According to r²SCAN, the MgCu$_{3}$ (100) surface (space group Pm$\bar{3}$m, #221) has an E$_{surf}$ of 1.33 J/m².